First-principles data

Compound; Symmetry; Theory; Remark; Enthalpy of formation [eV/atom]
CuCo4W; No. 216; GGA-PBEsol; -; 0.07
Pt2CoMo; No. 123; WC; doubtful: it includes the strain energy of another functional's geometry; -0.09
PtCo2Fe5; No. 160; r²SCAN; -; -0.14
Ga4NP2As; No. 156; r²SCAN; -; -0.32
CdHg2STe2; No. 119; r²SCAN; -; -0.32
TlSrO6I; No. 149; GGA-PBEsol; doubtful: two programs disagree under PBEsol; -1.25
Be2SSe; I-42d; r²SCAN; -; -1.07
C4Br2F6Te; No. 15; AM05; doubtful: it includes the strain energy of another functional's geometry; -0.72
Al3Ga3P4N2; No. 156; r2SCAN+rVV10; doubtful: it includes the strain energy of another functional's geometry; -0.56
FeSiAl; No. 107; GGA-PBEsol; -; -0.42
Fe3N2; No. 139; RPA@PBEsol; doubtful: it includes the strain energy of another functional's geometry; 0.15
C8H6CrO4; No. 2; r2SCAN+rVV10; -; -0.38
TaW2Ti4V2; C2/m; HSE; doubtful: it includes the strain energy of another functional's geometry; 0.04
Rh2B3; No. 194; r²SCAN; -; -0.15
MgCoMn2; No. 216; MACE-MPA-0 (machine-learned potential); not the ground state; 0.17
GaAg2AsSe4; No. 82; AM05; -; -0.17